Formula; Space group; Method; Average Bader charge of Pb [e]; Average Bader charge of Zr [e]; Average Bader charge of Ti [e]; Average Bader charge of O [e]
lead zirconium titanium oxide (Pb2ZrTiO6); R3, No. 146; r2SCAN; 1.40; 2.65; 2.31; -1.29